compound & space group & functional & calculated bandgap [eV] \\
\hline
MgAl2SiAs4 & I-42m & HSE06 hybrid DFT & 1.99 \\